Within r2SCAN+rVV10, C14H10ClN3Pt [C2/c] is found to have an electron density of states mass of 6.8 m_e, an effective density of conduction states at 300 K of 4.4e+20 per cm³, a distance to the next conduction band of 0.00 eV, a hole mass of 8.0 m_e, a hole density of states mass of 10 m_e and an effective density of valence states at 300 K of 8e+20 per cm³. NiCuSn [P42/mmc] was studied in r2SCAN meta-GGA, where its colour CIELAB (L*) equals 73, its colour CIELAB (a*) equals -1, its colour CIELAB (b*) equals -2 and its colour CIELAB (C*) equals 2. Ag2 Ca1 Ga2 [P4/nmm] was studied in r2SCAN meta-GGA, where its interband ε2 (0.5 eV) equals 64, its interband ε2 (0.75 eV) equals 44, its interband ε2 (1 eV) equals 25, its interband ε2 (1.25 eV) equals 21, its interband ε2 (1.5 eV) equals 20 and its interband ε2 (2 eV) equals 9.2. Cd2(C4O4)(OH)2 [Pbca] was studied in r2SCAN+rVV10, where its bulk over shear modulus equals 2.68, its longitudinal sound speed equals 4.69 km/s, its transverse sound speed equals 2.34 km/s, its mean sound speed equals 2.63 km/s, its Debye temperature equals 349 K and its minimum lattice thermal conductivity equals 1.0 W/(m K). Within r2SCAN+rVV10, Al1 La3 Se2 [Immm] is found to have a bulk modulus of 62 GPa. Ac2 K2 Np1 S6 [C2/m] was studied in HSE06 hybrid DFT, where its computed band gap equals 2.80 eV. Ge1 K2 O6 Te1 [R3] was studied in r2SCAN meta-GGA, where its electrons per atom (filled shells, Te 5s) equals 0.8, its band centre from the valence band top (filled shells, Te 5s) equals -8.97 eV, its electrons per atom (filled shells, Te 5p) equals 1.3, its band centre from the valence band top (filled shells, Te 5p) equals -4.55 eV, its electrons per atom (filled shells, O 2p) equals 5.0 and its band centre from the valence band top (filled shells, O 2p) equals -1.75 eV. Ba3(BO3)2 [C2/m] was studied in r2SCAN meta-GGA, where its mean Bader charge (Ba) equals 1.61 e, its mean Bader charge (B) equals 2.39 e and its mean Bader charge (O) equals -1.60 e. B2 ZrPd [Pm-3m] was studied in r2SCAN meta-GGA, where its interband ε2 (0.5 eV) equals 42, its interband ε2 (0.75 eV) equals 35, its interband ε2 (1 eV) equals 20, its interband ε2 (1.25 eV) equals 16, its interband ε2 (1.5 eV) equals 16 and its interband ε2 (2 eV) equals 7.0. Within r2SCAN meta-GGA, Zr4CuZn [P4/mcc] is found to have a states at the Fermi level of 1.19 per eV per atom. C1 Ga1 Ta2 [R-3m] was studied in r2SCAN meta-GGA, where its resistivity times mean free path along worst axis equals 12.4 ×10⁻¹⁶ Ω m². Ag4 Sr3 Zn2 [C2/m] was studied in r2SCAN meta-GGA, where its formation energy equals -0.27 eV per atom. Ba1 Bi2 Zn1 [I4/mmm] was studied in r2SCAN+rVV10, where its nearest neighbours (Zn–Bi) equals 2.84 Å, its nearest neighbours (Bi–Bi) equals 3.26 Å and its nearest neighbours (Ba–Bi) equals 3.56 Å. Within r2SCAN meta-GGA, Sc8AsTe4Se3 [R-3m] is found to have a colour CIELAB (L*) of 59, a colour CIELAB (a*) of 8, a colour CIELAB (b*) of 5 and a colour CIELAB (C*) of 9. Au2 Ca1 Ga2 Mg2 [R-3m] was studied in r2SCAN meta-GGA, where its reflectance (450 nm) equals 42 %, its reflectance (550 nm) equals 45 %, its reflectance (633 nm) equals 64 % and its reflectance (650 nm) equals 66 %. Rb2Na(O2)4 [C2/m] was studied in r2SCAN meta-GGA, where its electrons per atom (filled shells, Rb 4p) equals 6.0, its band centre from the Fermi level (filled shells, Rb 4p) equals -10.83 eV, its electrons per atom (filled shells, O 2p) equals 4.1 and its band centre from the Fermi level (filled shells, O 2p) equals -5.24 eV. Ag1 Hf2 Rh2 [P4/mbm] was studied in r2SCAN meta-GGA, where its interband ε2 (0.5 eV) equals 80, its interband ε2 (0.75 eV) equals 48, its interband ε2 (1 eV) equals 35, its interband ε2 (1.25 eV) equals 23, its interband ε2 (1.5 eV) equals 17 and its interband ε2 (2 eV) equals 15. Cu1 O7 P2 Ra1 [P-1] was studied in r2SCAN meta-GGA, where its formation energy equals -2.42 eV per atom. Within r2SCAN meta-GGA, Ba1 In1 Zn1 [P63/mmc] is found to have a reflectance (450 nm) of 36 %, a reflectance (550 nm) of 43 %, a reflectance (633 nm) of 58 % and a reflectance (650 nm) of 60 %. Within r2SCAN meta-GGA, Ga1 V8 [I4/mmm] is found to have a log moment slope with log volume of 10.0 and a hydrostatic bulk modulus of 150 GPa. Within r2SCAN+SOC, Cl2 Pt1 S6 [P-1] is found to have a valence spin splitting of 0.00 meV, a valence spin splitting coefficient α of 0.00 eV Å, a conduction spin splitting of 0.00 meV and a conduction spin splitting coefficient α of 0.00 eV Å. Within r2SCAN meta-GGA, As1 F6 Li2 Na1 [R3] is found to have an energy above hull of 66 meV/atom, a cohesive energy of 3.95 eV/atom and a density of 3.24 g/cm³. Within r2SCAN meta-GGA, Bi2 Li1 O6 Pt1 [P21/c] is found to have a resistivity times mean free path along worst axis of 60.3 ×10⁻¹⁶ Ω m² and a spin polarisation of current of -21 %. Ag2 Al5 Zn4 [Pbam] was studied in r2SCAN meta-GGA, where its volume equals 16.1 Å³ per atom. Ru1 Ti2 Zn1 [P4/mmm] was studied in r2SCAN meta-GGA, where its wavelength (dip in reflectance) equals 430 nm and its reflectance (dip in reflectance) equals 48 %. Within r2SCAN meta-GGA, Ga2 Pd1 Pt5 [Pbam] is found to have a resistivity times mean free path along worst axis of 12.9 ×10⁻¹⁶ Ω m². Ge3 La2 Ni1 [Fmmm] was studied in r2SCAN meta-GGA, where its resistivity times mean free path along worst axis equals 30.8 ×10⁻¹⁶ Ω m². Ga2 Li4 Pd1 Ru1 [P-4m2] was studied in r2SCAN meta-GGA, where its nearest neighbours (Li–Ga) equals 2.53 Å, its nearest neighbours (Ru–Ga) equals 2.53 Å, its nearest neighbours (Li–Li) equals 2.58 Å and its nearest neighbours (Li–Pd) equals 2.58 Å. Ag4ZnPd3O8 [C2/m] was studied in r2SCAN meta-GGA, where its resistivity times mean free path along worst axis equals 53.5 ×10⁻¹⁶ Ω m² and its spin polarisation of current equals -19 %. Within r2SCAN meta-GGA, Ag1 F6 Te1 [P-31c] is found to have an elastic constant (C11) of 9.6 GPa, an elastic constant (C12) of 0.1 GPa, an elastic constant (C13) of 6.0 GPa, an elastic constant (C33) of 25.9 GPa, an elastic constant (C44) of 15.1 GPa and an elastic constant (C15) of -3.0 GPa. Y2InTe4 [Fd-3m] was studied in r2SCAN+rVV10, where its permittivity at 633 nm (ε1) equals 9.4 and its permittivity at 633 nm (ε2) equals 2.6. MnTi2NbO8 [Cmmm] was studied in r2SCAN+U shifted to the HSE06 gap, where its refractive index at long wavelengths equals 2.36, its electronic permittivity equals 5.58, its refractive index at 589 nm equals 2.47, its birefringence at long wavelengths equals 0.248, its birefringence at 589 nm equals 0.281 and its Abbe number equals 16.